DFT results

1. Ti2CoAl3 (space group P4mm): RPBE (remark: doubtful: it includes the strain energy of another functional's geometry) enthalpy of formation -0.30 eV per atom
2. AlSc2YN4 (space group Cmmm): LDA (remark: doubtful: it includes the strain energy of another functional's geometry) enthalpy of formation -1.94 eV per atom
3. BiSbSe2I2 (space group Pmc21): PBE+D3(BJ) enthalpy of formation -0.53 eV per atom
4. Cu4Li3NaO4 (space group Imm2): r2SCAN enthalpy of formation -1.21 eV per atom
5. SnSiO4 (space group I41/amd): PBE enthalpy of formation -2.00 eV per atom
6. Sb2SSeI2 (space group Pmc21), two-dimensional crystal, 1-layer slab: PBE+D3(BJ) enthalpy of formation -0.41 eV per atom
7. Nb3Ga3N8 (space group P-6): SevenNet-l3i5 (machine-learned potential) enthalpy of formation -0.49 eV per atom
8. Th2SiGeO8 (space group I-4m2): r2SCAN enthalpy of formation -3.32 eV per atom
9. In6TeS5, two-dimensional crystal: PBEsol enthalpy of formation -0.49 eV per atom
10. Sn2S3Se (space group R-3m): LDA enthalpy of formation -0.44 eV per atom
11. HfVS4 (space group P2/m): LDA (remark: doubtful: it includes the strain energy of another functional's geometry) enthalpy of formation -1.28 eV per atom
12. PdCo6 (space group C2/m): MACE-MPA-0 (machine-learned potential) enthalpy of formation 0.06 eV per atom